The reaction O-Sc(C5H5)2* + O3 → O-Sc(C5H5)(C5H5O3)* (oxidant's insertion; following O-H* + ScCp3 → O-Sc(C5H5)2* + CpH; the grafted Sc is bonded to one O and one OH of the surface) on α-cristobalite SiO2(101) with 4.9 single silanols per nm² (1.63 nm² cell) was studied in rev-vdW-DF2//r2SCAN+rVV10 (remark: not checked against measurements; one determinant describes ozone poorly), where its ΔE‡ (from the adsorbed state) equals 0.23 eV, its apparent barrier referenced to separated reactants equals -0.43 eV and its barrier for the reverse reaction equals 0.61 eV.